Hf2 Mg3 N6 Zr1 (space group No. 12) by DFT (r2SCAN) -> electronic part of the relative permittivity (ε<sub>el</sub>) 7.35, ε<sub>ion</sub> 37.9, refractive index n 2.71, birefringence Δn 0.396, normal-incidence reflectivity from ε<sub>∞</sub> 0.213, electronic polarizability α<sub>e</sub> 22.0 Å³ per formula unit
Ag1 C4 O12 Zn3 (space group No. 5) by hybrid DFT (HSE06) -> electronic part of the relative permittivity (ε<sub>el</sub>) 4.21, refractive index n 2.05, birefringence Δn 0.510, normal-incidence reflectivity from ε<sub>∞</sub> 0.119, electronic polarizability α<sub>e</sub> 25.1 Å³ per formula unit
Sn2TeS3 (space group C2/m) by r²SCAN and r²SCAN+rVV10 -> electronic part of the relative permittivity (ε<sub>el</sub>) 8.74, ε<sub>ion</sub> 7.21, refractive index n 2.96, birefringence Δn 0.390, normal-incidence reflectivity from ε<sub>∞</sub> 0.244, electronic polarizability α<sub>e</sub> 26.5 Å³ per formula unit
TbCu3Fe4O12 (space group Im-3) by r²SCAN+U and PBEsol+U -> electronic part of the relative permittivity (ε<sub>el</sub>) 15.1, ε<sub>ion</sub> 19.5, refractive index n 3.89, birefringence Δn 0.000, normal-incidence reflectivity from ε<sub>∞</sub> 0.350, electronic polarizability α<sub>e</sub> 39.4 Å³ per formula unit
CoSn2O5 (space group Cmcm) by hybrid DFT (HSE06) -> electronic part of the relative permittivity (ε<sub>el</sub>) 3.72, refractive index n 1.93, birefringence Δn 0.062, normal-incidence reflectivity from ε<sub>∞</sub> 0.101, electronic polarizability α<sub>e</sub> 11.9 Å³ per formula unit
In6 O12 Te1 (space group No. 148) by hybrid DFT (HSE06) -> electronic part of the relative permittivity (ε<sub>el</sub>) 4.07, refractive index n 2.02, birefringence Δn 0.022, normal-incidence reflectivity from ε<sub>∞</sub> 0.114, electronic polarizability α<sub>e</sub> 28.2 Å³ per formula unit
Mg2 O6 Sn1 Zr1 (space group No. 146) by hybrid DFT (HSE06) -> electronic part of the relative permittivity (ε<sub>el</sub>) 3.68, refractive index n 1.92, birefringence Δn 0.020, normal-incidence reflectivity from ε<sub>∞</sub> 0.099, electronic polarizability α<sub>e</sub> 12.8 Å³ per formula unit
BaSeS (space group Cmcm) by hybrid DFT (HSE06) -> electronic part of the relative permittivity (ε<sub>el</sub>) 5.03, refractive index n 2.24, birefringence Δn 0.329, normal-incidence reflectivity from ε<sub>∞</sub> 0.147, electronic polarizability α<sub>e</sub> 12.4 Å³ per formula unit
Ni2TiO4 (space group Fd-3m) by PBEsol+U -> electronic part of the relative permittivity (ε<sub>el</sub>) 5.16, ε<sub>ion</sub> 5.64, refractive index n 2.27, birefringence Δn 0.000, normal-incidence reflectivity from ε<sub>∞</sub> 0.151, electronic polarizability α<sub>e</sub> 10.1 Å³ per formula unit
Ba3SrN2F2 (space group Cm) by DFT (r2SCAN) -> electronic part of the relative permittivity (ε<sub>el</sub>) 4.85, ε<sub>ion</sub> 40.6, refractive index n 2.20, birefringence Δn 0.229, normal-incidence reflectivity from ε<sub>∞</sub> 0.141, electronic polarizability α<sub>e</sub> 23.5 Å³ per formula unit
K1 La1 Na1 O5 Ta1 (space group No. 129) by hybrid DFT (HSE06) -> electronic part of the relative permittivity (ε<sub>el</sub>) 3.15, refractive index n 1.77, birefringence Δn 0.049, normal-incidence reflectivity from ε<sub>∞</sub> 0.078, electronic polarizability α<sub>e</sub> 13.9 Å³ per formula unit
Bi1 Se1 Te1 (space group No. 12) by r²SCAN and r²SCAN+rVV10 -> electronic part of the relative permittivity (ε<sub>el</sub>) 19.9, ε<sub>ion</sub> 27.9, refractive index n 4.46, birefringence Δn 2.086, normal-incidence reflectivity from ε<sub>∞</sub> 0.401, electronic polarizability α<sub>e</sub> 20.3 Å³ per formula unit
Fe1 Mn1 S2 (space group No. 115) by hybrid DFT (HSE06) -> electronic part of the relative permittivity (ε<sub>el</sub>) 6.48, refractive index n 2.55, birefringence Δn 0.509, normal-incidence reflectivity from ε<sub>∞</sub> 0.190, electronic polarizability α<sub>e</sub> 11.7 Å³ per formula unit
Ca1 Sr2 Te3 (space group No. 164) by hybrid DFT (HSE06) -> electronic part of the relative permittivity (ε<sub>el</sub>) 5.48, refractive index n 2.34, birefringence Δn 0.001, normal-incidence reflectivity from ε<sub>∞</sub> 0.161, electronic polarizability α<sub>e</sub> 30.3 Å³ per formula unit
monoclinic Cu<sub>2</sub>SiS<sub>3</sub> (space group No. 9) by DFT (r2SCAN) -> electronic part of the relative permittivity (ε<sub>el</sub>) 7.90, ε<sub>ion</sub> 1.83, refractive index n 2.81, birefringence Δn 0.080, normal-incidence reflectivity from ε<sub>∞</sub> 0.226, electronic polarizability α<sub>e</sub> 17.4 Å³ per formula unit
Li3TaO4 (space group P2/c) by DFT (r2SCAN) -> electronic part of the relative permittivity (ε<sub>el</sub>) 3.58, ε<sub>ion</sub> 14.4, refractive index n 1.89, birefringence Δn 0.164, normal-incidence reflectivity from ε<sub>∞</sub> 0.095, electronic polarizability α<sub>e</sub> 8.22 Å³ per formula unit